Q: What does HSE06 + spin-orbit coupling give for La₃TiAs₅ [P6₃/mcm]?
A: The relaxation-time-normalized electrical conductivity of the undoped crystal parallel to the a axis at 300 K is 63 ×10¹⁸ per Ω m s, the relaxation-time-normalized electrical conductivity of the undoped crystal parallel to the a axis at 600 K is 62 ×10¹⁸ per Ω m s, the relaxation-time-normalized electrical conductivity of the undoped crystal parallel to the a axis at 900 K is 62 ×10¹⁸ per Ω m s, the undoped conductivity σ along lattice vector c divided by scattering time τ at 300 K is 570 ×10¹⁸ per Ω m s, the undoped conductivity σ along lattice vector c divided by scattering time τ at 600 K is 570 ×10¹⁸ per Ω m s and the undoped conductivity σ along lattice vector c divided by scattering time τ at 900 K is 570 ×10¹⁸ per Ω m s.

Task: estimate the HSE06 + spin-orbit coupling result for PtSnTe [Pca21].
Answer: undoped conductivity σ along lattice vector c divided by scattering time τ at 300 K 0.059 ×10¹⁸ per Ω m s, undoped conductivity σ along lattice vector c divided by scattering time τ at 600 K 1.0 ×10¹⁸ per Ω m s and undoped conductivity σ along lattice vector c divided by scattering time τ at 900 K 3.5 ×10¹⁸ per Ω m s

Q: What does HSE06 hybrid DFT give for Dy2CdGe2 [P4/mbm]?
A: The relaxation-time-normalized electrical conductivity of the undoped crystal parallel to the a axis at 300 K is 170 ×10¹⁸ per Ω m s, the relaxation-time-normalized electrical conductivity of the undoped crystal parallel to the a axis at 600 K is 170 ×10¹⁸ per Ω m s, the relaxation-time-normalized electrical conductivity of the undoped crystal parallel to the a axis at 900 K is 170 ×10¹⁸ per Ω m s, the undoped conductivity σ along lattice vector c divided by scattering time τ at 300 K is 260 ×10¹⁸ per Ω m s, the undoped conductivity σ along lattice vector c divided by scattering time τ at 600 K is 260 ×10¹⁸ per Ω m s and the undoped conductivity σ along lattice vector c divided by scattering time τ at 900 K is 250 ×10¹⁸ per Ω m s.

Task: estimate the r2SCAN + spin-orbit coupling result for ZrPdGe [Pnma] (remark: The undoped crystal's own electrons and holes change the coefficient by 10 μV/K or more up to 10²⁰ per cm³ at 300 K, up to 10²¹ at 600 K and up to 10²¹ at 900 K, and the second set's often at heavier doping and lower temperature too. Those values, of which some even have their sign reversed, hang on the overlap, and on giving electrons and holes the same relaxation time. HSE06 gives these bands no gap).
Answer: undoped electrical conductivity over relaxation time at 300 K 17 ×10¹⁸ per Ω m s, undoped electrical conductivity over relaxation time at 600 K 21 ×10¹⁸ per Ω m s and undoped electrical conductivity over relaxation time at 900 K 28 ×10¹⁸ per Ω m s